First-principles data

a short-circuited Pt(111)/Hf0.5Zr0.5O2(111)/Pt(111) capacitor with the film in the ferroelectric Pca2_1 phase (6 cation planes thick, ordered alloy, fcc Pt strained to fit the film, abrupt single-domain model, polarization counted from cubic fluorite, with 1/2 O added and 1/2 H added for each outermost cation at its top interface, polarized toward the top interface, at the interface that the polarization points toward) was studied in r2SCAN+rVV10 (remark: not checked against measurements; an electrode reconstructed; the film reconstructed here), where its largest outward offset of the film's O from its terminal cation layer equals 1.39 Å.